formula	symmetry	case	method	remark	surface energy [J/m2]
In2AlP3	Cc, No. 9	(010)-oriented surface, 10.5 Å thick	r2SCAN+D3(BJ)	doubtful: it includes the strain energy of another functional's geometry	0.9
Ga2Al2N3As	Cm, No. 8	(010)-oriented surface, 8.4 Å thick	r2SCAN+SOC	doubtful: it includes the strain energy of another functional's geometry	0.6